At the r2SCAN meta-GGA level, Ti2TaZn3 [P4/mmm] shows a σ_abs/V for a small spherical nanoparticle in water at λ = 400–700 nm of 15 μm²/μm³ and a σ_abs/V for a small spherical nanoparticle in water at λ = 700–1350 nm of 6.1 μm²/μm³.
At the r2SCAN+U+rVV10 level, Cs2TlMn2Cl7 [I4/mmm] shows a magnitude of the Mn spin magnetic moment with spin-orbit coupling of 4.45 Bohr magnetons.
According to r2SCAN meta-GGA, Sr2Pd4AuGa3 [P-4m2] has a Pd–Ga nearest-neighbor distance of 2.46 Å, a Pd–Au nearest-neighbor distance of 2.68 Å and a Sr–Pd nearest-neighbor distance of 3.30 Å.
At the r2SCAN meta-GGA level, Pt2InBi [P-6m2] shows a ρ × λ (worst axis) of 20.5 ×10⁻¹⁶ Ω m².
At the r2SCAN+rVV10 level, Cs2PdBi2 [Cmcm] shows an electron effective mass m* of 0.28 m0.
According to r2SCAN meta-GGA, Zr2Pt3Ga5 [Cmc2_1] has a DOS(E_F) (with SOC) of 0.38 per eV per atom.
At the r2SCAN meta-GGA level, Y2PdGa10 [I4/mmm] shows an imaginary part of the dielectric constant due to interband transitions at 3 eV of 20 and an imaginary part of the dielectric constant due to interband transitions at 5 eV of 6.7.
At the r2SCAN meta-GGA level, Hf2RhAl3 [R-3m] shows a ⟨q_Bader⟩(Hf) of 1.18 e, a ⟨q_Bader⟩(Rh) of -3.41 e and a ⟨q_Bader⟩(Al) of 0.35 e.